Relaxed structures from a DFT study of Pd on Si's site at the 90° Shockley partial in Si (Fd-3m)

They can include metastable forms and reference structures, such as a clean host or a free molecule. Learned potentials proposed many of the starting structures, and made any amorphous part.

The defect in the dipole's cell (PdSi575), relaxed in r2SCAN:
576
Lattice="18.8433 -18.9121 -0.0004 21.0148 18.9121 -0.0003 0 0 15.3992" pbc="T T T"
Si 23.086 -12.99 0.046
Si 18.679 -12.199 0.044
Si 25.257 -12.155 0.036
Si 11.911 -9.893 0.035
Si 18.643 -9.839 -0.002
Si 14.157 -9.073 0.002
Si 9.703 -5.797 0.048
Si 30.658 5.698 0.005
Si 28.485 9.85 0.029
Si 15.17 12.171 0.037
Si 21.752 12.212 0.041
Si 17.344 13.001 0.045
Si 23.967 12.999 0.049
Si 21.016 -16.152 0.11
Si 16.59 -15.347 0.106
Si 16.465 -12.988 0.055
Si 7.471 -6.661 0.053
Si 9.695 -3.378 0.069
Si 31.781 -2.889 0.138
Si 5.069 -2.751 0.113
Si 35.405 2.757 0.138
Si 8.648 2.897 0.129
Si 4.347 3.569 0.105
Si 32.913 6.589 0.057
Si 17.249 15.353 0.106
Si 23.871 15.359 0.098
Si 19.426 16.16 0.109
Si 37.964 -0.396 0.204
Si 2.487 0.403 0.203
Pd 30.639 3.29 0.219
Si 4.743 -0.394 0.266
Si 35.715 0.399 0.277
Si 9.091 0.618 0.533
Si 31.349 -0.614 0.562
Si 29.063 -0.585 1.401
Si 11.36 0.627 1.422
Si 15.741 -0.398 1.685
Si 22.413 -0.384 1.744
Si 18.003 0.394 1.746
Si 24.675 0.412 1.678
Si 26.371 -5.914 1.836
Si 26.433 -3.574 1.792
Si 13.147 -3.48 1.821
Si 19.9 -3.54 1.82
Si 28.643 -2.873 1.77
Si 15.447 -2.745 1.815
Si 22.136 -2.732 1.808
Si 18.277 2.745 1.81
Si 24.943 2.757 1.808
Si 11.775 2.91 1.782
Si 27.236 3.494 1.788
Si 13.988 3.597 1.798
Si 20.51 3.552 1.821
Si 14.05 5.936 1.839
Si 15.298 -9.84 1.932
Si 21.95 -9.841 1.916
Si 28.52 -9.794 1.861
Si 17.529 -9.053 1.917
Si 24.145 -9.032 1.904
Si 30.738 -6.782 1.856
Si 17.56 -6.691 1.873
Si 24.167 -6.687 1.86
Si 13.082 -5.864 1.878
Si 19.793 -5.898 1.862
Si 20.622 5.911 1.861
Si 27.309 5.863 1.871
Si 29.581 6.58 1.939
Si 16.255 6.705 1.861
Si 22.854 6.703 1.87
Si 9.685 6.801 1.857
Si 16.279 9.049 1.905
Si 29.608 9.008 1.941
Si 22.892 9.066 1.915
Si 11.902 9.813 1.861
Si 25.123 9.849 1.927
Si 18.475 9.855 1.915
Si 17.717 -16.143 2.044
Si 19.908 -15.348 2.029
Si 13.103 -13.03 1.99
Si 19.792 -12.992 1.976
Si 15.325 -12.208 1.972
Si 21.988 -12.195 1.965
Si 10.81 -9.048 1.957
Si 10.825 -6.635 1.958
Si 32.919 -5.983 1.969
Si 6.317 -5.891 1.983
Si 32.865 -3.653 2.047
Si 6.246 -3.517 2.024
Si 34.999 -2.771 2.044
Si 8.466 -2.653 2.031
Si 32.142 2.658 1.982
Si 5.442 2.768 2.042
Si 7.569 3.661 2.042
Si 7.508 5.994 1.967
Si 18.441 12.209 1.965
Si 25.103 12.219 1.968
Si 20.639 13.003 1.973
Si 20.538 15.357 2.026
Si 22.734 16.152 2.032
Si 1.419 -0.4 2.123
Si 39.028 0.408 2.126
Si 34.301 3.52 2.091
Si 34.654 -0.427 2.222
Si 5.808 0.42 2.215
Si 8.088 -0.314 2.393
Si 32.397 0.324 2.402
Si 12.372 -0.308 3.416
Si 28.055 0.327 3.401
Si 25.759 -0.387 3.577
Si 14.666 0.404 3.585
Si 29.649 -3.731 3.721
Si 16.551 -3.54 3.746
Si 23.205 -3.524 3.736
Si 18.813 -2.75 3.742
Si 12.024 -2.651 3.738
Si 25.427 -2.731 3.71
Si 19.081 -0.399 3.677
Si 21.336 0.41 3.676
Si 14.992 2.749 3.715
Si 28.409 2.67 3.688
Si 21.596 2.762 3.742
Si 17.213 3.54 3.739
Si 23.854 3.551 3.743
Si 10.771 3.758 3.732
Si 18.642 -9.838 3.848
Si 25.227 -9.82 3.834
Si 20.856 -9.044 3.836
Si 27.423 -9.042 3.787
Si 14.198 -6.671 3.808
Si 20.887 -6.686 3.792
Si 27.427 -6.721 3.765
Si 29.644 -6.038 3.766
Si 16.452 -5.903 3.793
Si 23.101 -5.88 3.78
Si 30.759 3.371 3.837
Si 17.318 5.897 3.782
Si 23.96 5.913 3.789
Si 10.777 6.064 3.77
Si 12.995 6.743 3.768
Si 19.532 6.701 3.791
Si 26.213 6.68 3.804
Si 12.999 9.063 3.789
Si 19.567 9.06 3.836
Si 26.248 9.057 3.846
Si 15.196 9.836 3.836
Si 21.782 9.853 3.846
Si 16.465 -12.987 3.907
Si 23.086 -12.99 3.897
Si 18.678 -12.197 3.895
Si 25.257 -12.154 3.886
Si 11.931 -9.858 3.884
Si 14.169 -9.052 3.851
Si 7.476 -6.669 3.897
Si 9.705 -5.798 3.896
Si 9.696 -3.379 3.918
Si 30.725 5.78 3.878
Si 32.953 6.656 3.901
Si 28.494 9.837 3.874
Si 15.169 12.17 3.889
Si 21.752 12.212 3.892
Si 17.343 13 3.898
Si 23.968 12.999 3.9
Si 23.872 15.358 3.948
Si 21.017 -16.151 3.965
Si 16.61 -15.343 3.977
Si 31.779 -2.881 3.977
Si 5.069 -2.751 3.963
Si 35.437 2.753 4.015
Si 8.646 2.896 3.979
Si 4.347 3.569 3.958
Si 17.249 15.35 3.961
Si 19.425 16.158 3.961
Si 4.743 -0.394 4.118
Si 37.962 -0.398 4.059
Si 2.488 0.403 4.055
Si 35.711 0.394 4.129
Si 31.349 -0.6 4.384
Si 9.09 0.617 4.383
Si 29.071 -0.603 5.26
Si 11.36 0.627 5.271
Si 15.742 -0.397 5.535
Si 24.681 0.41 5.528
Si 26.437 -3.576 5.643
Si 28.652 -2.886 5.625
Si 22.417 -0.382 5.593
Si 18.004 0.395 5.596
Si 24.979 2.755 5.649
Si 11.773 2.91 5.631
Si 27.289 3.483 5.641
Si 13.985 3.598 5.647
Si 28.52 -9.793 5.71
Si 30.736 -6.778 5.704
Si 17.561 -6.691 5.723
Si 24.168 -6.687 5.71
Si 13.084 -5.858 5.728
Si 19.794 -5.898 5.712
Si 26.373 -5.915 5.686
Si 13.148 -3.477 5.672
Si 19.902 -3.539 5.67
Si 15.448 -2.743 5.664
Si 22.138 -2.731 5.658
Si 18.278 2.745 5.659
Si 20.512 3.552 5.67
Si 14.048 5.937 5.689
Si 20.624 5.911 5.711
Si 27.337 5.862 5.715
Si 16.253 6.706 5.711
Si 22.856 6.703 5.719
Si 9.685 6.802 5.707
Si 11.902 9.816 5.71
Si 13.094 -13.02 5.837
Si 19.791 -12.991 5.827
Si 15.321 -12.21 5.823
Si 21.988 -12.194 5.816
Si 15.296 -9.84 5.781
Si 21.95 -9.84 5.766
Si 17.527 -9.054 5.768
Si 10.814 -9.033 5.808
Si 24.145 -9.032 5.754
Si 10.827 -6.627 5.81
Si 32.915 -5.975 5.817
Si 6.32 -5.895 5.83
Si 7.508 5.994 5.817
Si 29.6 6.615 5.795
Si 29.611 9.021 5.802
Si 16.277 9.05 5.756
Si 22.894 9.065 5.764
Si 25.126 9.849 5.776
Si 18.473 9.855 5.766
Si 18.44 12.209 5.816
Si 25.105 12.219 5.818
Si 20.638 13.004 5.823
Si 17.725 -16.141 5.907
Si 19.914 -15.346 5.889
Si 32.856 -3.642 5.895
Si 6.247 -3.52 5.872
Si 34.988 -2.759 5.893
Si 8.467 -2.654 5.88
Si 31.969 2.657 5.865
Si 5.443 2.768 5.893
Si 34.193 3.52 5.885
Si 7.57 3.662 5.892
Si 20.537 15.359 5.878
Si 22.734 16.153 5.882
Si 1.419 -0.4 5.974
Si 39.028 0.409 5.977
Si 34.629 -0.413 6.071
Si 5.809 0.42 6.066
Si 8.089 -0.315 6.243
Si 32.35 0.327 6.249
Si 12.373 -0.307 7.266
Si 28.053 0.322 7.258
Si 25.757 -0.389 7.429
Si 14.665 0.405 7.434
Si 19.082 -0.399 7.526
Si 21.338 0.41 7.524
Si 27.423 -9.042 7.638
Si 20.886 -6.688 7.642
Si 27.427 -6.722 7.617
Si 29.645 -6.041 7.619
Si 16.452 -5.903 7.643
Si 23.101 -5.882 7.63
Si 29.652 -3.735 7.58
Si 16.552 -3.54 7.595
Si 23.206 -3.525 7.586
Si 18.814 -2.75 7.591
Si 25.428 -2.733 7.561
Si 12.024 -2.649 7.588
Si 14.989 2.749 7.562
Si 28.399 2.663 7.574
Si 21.607 2.762 7.585
Si 17.207 3.54 7.584
Si 23.873 3.549 7.582
Si 10.773 3.759 7.583
Si 17.317 5.897 7.629
Si 23.967 5.912 7.635
Si 10.778 6.065 7.62
Si 12.995 6.745 7.618
Si 19.53 6.703 7.638
Si 26.223 6.676 7.646
Si 12.998 9.067 7.639
Si 23.087 -12.989 7.747
Si 18.672 -12.201 7.745
Si 25.258 -12.154 7.736
Si 11.93 -9.854 7.734
Si 18.64 -9.841 7.698
Si 25.228 -9.82 7.684
Si 14.169 -9.051 7.702
Si 20.854 -9.046 7.686
Si 7.476 -6.663 7.75
Si 14.198 -6.67 7.658
Si 9.706 -5.794 7.747
Si 30.718 5.792 7.742
Si 19.566 9.061 7.684
Si 26.253 9.057 7.693
Si 15.195 9.841 7.685
Si 28.495 9.85 7.726
Si 21.781 9.855 7.692
Si 15.165 12.176 7.738
Si 21.752 12.214 7.74
Si 17.34 13.004 7.747
Si 23.967 13.002 7.748
Si 21.022 -16.151 7.818
Si 16.556 -15.349 7.81
Si 16.457 -12.99 7.756
Si 9.697 -3.377 7.769
Si 31.778 -2.876 7.834
Si 5.07 -2.751 7.812
Si 35.356 2.757 7.834
Si 8.649 2.897 7.829
Si 30.731 3.38 7.776
Si 4.351 3.57 7.811
Si 32.95 6.659 7.756
Si 17.242 15.356 7.809
Si 23.872 15.36 7.798
Si 19.419 16.163 7.809
Si 37.949 -0.392 7.905
Si 2.489 0.403 7.905
Si 4.745 -0.395 7.968
Si 35.69 0.402 7.975
Si 31.338 -0.596 8.244
Si 9.092 0.617 8.233
Si 29.063 -0.605 9.119
Si 11.361 0.627 9.122
Si 15.742 -0.397 9.384
Si 22.415 -0.383 9.443
Si 18.003 0.395 9.443
Si 24.678 0.409 9.38
Si 26.372 -5.917 9.537
Si 26.435 -3.578 9.496
Si 13.148 -3.477 9.521
Si 19.901 -3.54 9.52
Si 28.65 -2.888 9.48
Si 15.448 -2.743 9.514
Si 22.138 -2.732 9.507
Si 18.272 2.745 9.501
Si 24.968 2.755 9.505
Si 11.775 2.91 9.482
Si 27.274 3.487 9.511
Si 13.987 3.598 9.497
Si 20.502 3.553 9.504
Si 14.05 5.937 9.538
Si 15.294 -9.84 9.632
Si 21.949 -9.842 9.616
Si 28.52 -9.792 9.561
Si 17.526 -9.055 9.618
Si 24.144 -9.033 9.604
Si 30.737 -6.776 9.558
Si 17.56 -6.692 9.573
Si 24.167 -6.688 9.561
Si 13.084 -5.858 9.579
Si 19.793 -5.899 9.562
Si 20.621 5.912 9.555
Si 27.331 5.866 9.569
Si 16.254 6.706 9.56
Si 22.853 6.706 9.56
Si 9.687 6.803 9.558
Si 16.278 9.051 9.603
Si 22.892 9.068 9.609
Si 11.902 9.818 9.563
Si 18.474 9.857 9.615
Si 25.123 9.854 9.618
Si 17.697 -16.142 9.741
Si 19.896 -15.349 9.729
Si 13.089 -13.018 9.692
Si 19.788 -12.993 9.676
Si 15.317 -12.211 9.675
Si 21.986 -12.196 9.665
Si 10.813 -9.032 9.661
Si 10.827 -6.627 9.661
Si 32.915 -5.971 9.67
Si 6.318 -5.89 9.68
Si 6.247 -3.517 9.723
Si 34.988 -2.755 9.745
Si 8.468 -2.653 9.731
Si 5.448 2.768 9.743
Si 7.573 3.663 9.743
Si 7.51 5.995 9.667
Si 29.592 6.622 9.655
Si 29.608 9.027 9.655
Si 18.439 12.212 9.665
Si 25.104 12.222 9.664
Si 20.637 13.006 9.672
Si 20.533 15.361 9.725
Si 22.731 16.154 9.731
Si 32.855 -3.637 9.751
Si 1.413 -0.398 9.822
Si 39.018 0.41 9.824
Si 31.953 2.666 9.786
Si 34.177 3.523 9.751
Si 34.622 -0.409 9.924
Si 5.812 0.42 9.915
Si 8.091 -0.314 10.093
Si 32.342 0.328 10.111
Si 12.373 -0.307 11.117
Si 28.046 0.326 11.114
Si 25.753 -0.389 11.282
Si 14.667 0.404 11.285
Si 29.655 -3.724 11.436
Si 16.55 -3.541 11.445
Si 23.204 -3.525 11.437
Si 18.811 -2.751 11.44
Si 12.024 -2.651 11.439
Si 25.426 -2.733 11.412
Si 19.079 -0.4 11.375
Si 21.334 0.409 11.372
Si 14.993 2.749 11.413
Si 28.378 2.669 11.446
Si 21.577 2.763 11.423
Si 17.214 3.54 11.434
Si 23.823 3.557 11.41
Si 10.775 3.758 11.433
Si 18.639 -9.842 11.548
Si 25.229 -9.818 11.534
Si 20.854 -9.047 11.536
Si 27.425 -9.04 11.489
Si 14.197 -6.672 11.508
Si 20.885 -6.688 11.492
Si 27.429 -6.717 11.468
Si 29.647 -6.033 11.473
Si 16.451 -5.904 11.493
Si 23.1 -5.882 11.48
Si 17.319 5.897 11.479
Si 23.952 5.918 11.479
Si 10.779 6.064 11.47
Si 12.996 6.743 11.468
Si 19.533 6.701 11.487
Si 26.203 6.692 11.485
Si 13 9.065 11.488
Si 19.567 9.06 11.532
Si 26.244 9.067 11.538
Si 15.197 9.838 11.534
Si 21.782 9.854 11.541
Si 16.457 -12.991 11.606
Si 23.087 -12.989 11.595
Si 18.673 -12.202 11.594
Si 25.258 -12.153 11.585
Si 11.928 -9.858 11.586
Si 14.167 -9.053 11.553
Si 7.473 -6.66 11.601
Si 9.705 -5.797 11.598
Si 9.697 -3.378 11.62
Si 30.708 5.796 11.601
Si 32.945 6.655 11.613
Si 28.487 9.853 11.575
Si 15.168 12.172 11.586
Si 21.752 12.213 11.589
Si 17.34 13.006 11.597
Si 23.967 13 11.597
Si 23.871 15.359 11.646
Si 21.016 -16.151 11.658
Si 16.559 -15.35 11.661
Si 31.782 -2.862 11.693
Si 5.069 -2.75 11.661
Si 35.36 2.753 11.684
Si 8.65 2.897 11.68
Si 30.713 3.389 11.712
Si 4.347 3.569 11.654
Si 17.241 15.36 11.661
Si 19.42 16.163 11.66
Si 4.744 -0.394 11.815
Si 37.948 -0.393 11.757
Si 2.488 0.403 11.751
Si 35.689 0.4 11.828
Si 31.34 -0.576 12.112
Si 9.092 0.618 12.083
Si 29.061 -0.59 12.979
Si 11.361 0.627 12.972
Si 15.742 -0.398 13.235
Si 24.668 0.409 13.228
Si 26.435 -3.574 13.347
Si 28.648 -2.878 13.335
Si 22.409 -0.386 13.293
Si 18.004 0.395 13.295
Si 24.891 2.759 13.326
Si 11.777 2.91 13.332
Si 27.152 3.503 13.315
Si 13.989 3.597 13.347
Si 28.52 -9.794 13.411
Si 30.738 -6.78 13.407
Si 17.558 -6.694 13.423
Si 24.167 -6.687 13.41
Si 13.081 -5.863 13.429
Si 19.792 -5.9 13.412
Si 26.372 -5.914 13.388
Si 13.147 -3.48 13.372
Si 19.898 -3.541 13.37
Si 15.447 -2.745 13.364
Si 22.134 -2.734 13.357
Si 18.277 2.745 13.357
Si 20.509 3.552 13.364
Si 14.051 5.937 13.388
Si 20.621 5.911 13.408
Si 27.296 5.875 13.403
Si 16.256 6.705 13.41
Si 22.853 6.704 13.414
Si 9.686 6.801 13.407
Si 11.903 9.814 13.411
Si 13.094 -13.028 13.543
Si 19.791 -12.992 13.524
Si 15.32 -12.213 13.526
Si 21.988 -12.195 13.514
Si 15.294 -9.844 13.482
Si 21.95 -9.841 13.465
Si 17.526 -9.056 13.468
Si 10.807 -9.046 13.512
Si 24.145 -9.032 13.454
Si 10.824 -6.634 13.512
Si 32.918 -5.978 13.517
Si 6.317 -5.89 13.531
Si 7.509 5.994 13.516
Si 29.563 6.615 13.502
Si 16.279 9.049 13.453
Si 29.597 9.028 13.506
Si 22.891 9.067 13.461
Si 18.475 9.855 13.463
Si 25.122 9.852 13.472
Si 18.441 12.209 13.512
Si 25.102 12.221 13.516
Si 20.639 13.004 13.521
Si 17.712 -16.142 13.585
Si 19.905 -15.347 13.575
Si 32.859 -3.648 13.598
Si 6.246 -3.517 13.573
Si 34.986 -2.753 13.599
Si 8.467 -2.653 13.58
Si 5.443 2.768 13.59
Si 34.195 3.513 13.614
Si 7.57 3.662 13.591
Si 20.537 15.359 13.574
Si 22.734 16.152 13.58
Si 1.418 -0.4 13.669
Si 39.027 0.41 13.671
Si 31.961 2.701 13.74
Si 34.624 -0.402 13.784
Si 5.809 0.42 13.764
Si 8.089 -0.314 13.942
Si 32.342 0.339 13.993
Si 12.373 -0.307 14.966
Si 28.064 0.399 14.952
Si 25.768 -0.367 15.128
Si 14.666 0.404 15.135
Si 19.079 -0.401 15.226
Si 21.334 0.41 15.225
Si 28.314 2.795 15.188
Si 27.423 -9.044 15.338
Si 20.888 -6.685 15.342
Si 27.426 -6.723 15.317
Si 29.644 -6.044 15.32
Si 16.446 -5.911 15.343
Si 23.102 -5.878 15.33
Si 29.651 -3.738 15.282
Si 16.547 -3.545 15.295
Si 23.207 -3.519 15.286
Si 18.81 -2.753 15.291
Si 12.024 -2.651 15.289
Si 25.429 -2.717 15.26
Si 14.994 2.749 15.264
Si 21.589 2.763 15.289
Si 17.214 3.54 15.287
Si 23.844 3.553 15.287
Si 10.773 3.758 15.282
Si 17.319 5.897 15.33
Si 23.954 5.915 15.336
Si 10.778 6.064 15.32
Si 12.997 6.743 15.317
Si 19.533 6.701 15.34
Si 26.207 6.683 15.346
Si 13 9.064 15.338
Si 25.227 -9.821 15.383
Si 20.857 -9.044 15.385
Si 14.189 -6.684 15.358
Si 19.567 9.059 15.384
Si 26.243 9.06 15.394
Si 15.198 9.837 15.384
Si 21.782 9.853 15.393
